We ran PBEsol + transition-state theory with r2SCAN vibrations on iridium monosilicide (IrSi) in #62 (Si-rich by 0.2 at.%) (remark: the same calculation in r2SCAN missed its lab check on diffusion in compounds; the perfect crystal would probably distort at 0 K; a lower path may exist; the crystal distorts easily, so it may depend on the cell; may not be converged with the cell's size) and found that its Arrhenius activation energy at 300 °C of the net-transport (not tracer) diffusivity of Ir (along a) is 3.06 eV, its log10 of the net-transport (not tracer) diffusivity of Ir in cm²/s at 100 °C (along a) is -44.7, its log10 of the net-transport (not tracer) diffusivity of Ir in cm²/s at 300 °C (along a) is -30.3 and its log10 of the net-transport (not tracer) diffusivity of Ir in cm²/s at 400 °C (along a) is -26.3.